r2SCAN gives nickel germanate (Ni$_2$GeO$_4$) (Fd$\bar{3}$m) (-3% uniaxial strain along [110]) a net spin moment of 0.57 μB per atom. BLYP gives Mn$_3$NP (Cmcm) a net spin moment of 1.11 μB per atom. HSE06 predicts that potassium cobalt fluoride (KCoF$_3$) (P4/mmm) (+0.75% uniaxial strain along [001]) has a net spin moment of 0.00 μB per atom. HSE12s predicts that Al$_4$Co$_5$ (I4/mmm) (on the lattice of Fe4Co5) has a net spin moment of 0.84 μB per atom. r2SCAN predicts that WMnMg2O6 (P2_1/c, no. 14) (ferromagnetic) has a net spin moment of 0.50 μB per atom. PBEsol gives Sr3MnN3 (P63/m) (spins ferromagnetic) a net spin moment of 0.16 μB per atom. HSE06 predicts that MnBBiO (Pmc2$_1$) has a net spin moment of 0.00 μB per atom. rSCAN gives Ti$_3$Co$_2$Cu$_2$ (I4/mmm) (at 3 GPa) a net spin moment of 0.22 μB per atom. PBEsol gives Hf3Fe (P4/mmm) a net spin moment of 0.05 μB per atom. r2SCAN gives manganese telluride (MnTe) (I4/m) (on the lattice of NiTe) a net spin moment of 1.81 μB per atom. PBEsol+SOC predicts that CeZnMg (P63/mmc) has a net spin moment of 0.26 μB per atom. HSE06 gives ordered Cu$_2$NiSi$_{0.5}$Ge$_{0.5}$O$_5$ (Cm) (+2.25% uniaxial strain along [001], other dimensions held) a net spin moment of 0.44 μB per atom. LDA gives BaMn2Ge2 (I4/mmm) a net spin moment of 0.78 μB per atom. PBEsol+SOC gives Y$_3$FeIn$_5$ (P$\bar{6}$2m) (remark: not the ground state) a net spin moment of 0.16 μB per atom. PBEsol gives MnFeCo16 (C2/m) a net spin moment of 1.72 μB per atom. HSE06 predicts that Th$_2$CrSnN$_2$As$_2$ (P$\bar{4}$m2) has a net spin moment of 0.49 μB per atom. PBEsol+SOC predicts that NpNi$_2$Si$_2$ (I4/mmm) has a net spin moment of 0.00 μB per atom. PBEsol predicts that V3Zn (Pm-3m) (on the lattice of V3Ag) has a net spin moment of 0.23 μB per atom. revTPSS gives MnAg9Au2 (P4/mmm) (on the lattice of MnPd9Au2) a net spin moment of 0.33 μB per atom. PBEsol0 predicts that Mg$_2$MnIBr$_5$ (Cm) (spins alternating (001) planes) has a net spin moment of 0.00 μB per atom. PBEsol predicts that NbCoNiAl (F-43m) (remark: doubtful) has a net spin moment of 0.13 μB per atom. LDA predicts that WNi$_7$ (Fm$\bar{3}$m) (+1.6% uniaxial strain along [111]) (remark: doubtful) has a net spin moment of 0.00 μB per atom. r2SCAN predicts that Co$_5$Pt$_2$ (C2/m) has a net spin moment of 1.45 μB per atom. PBEsol predicts that CuTi (Pm$\bar{3}$m) (on the lattice of CuZr) (remark: doubtful) has a net spin moment of 0.48 μB per atom.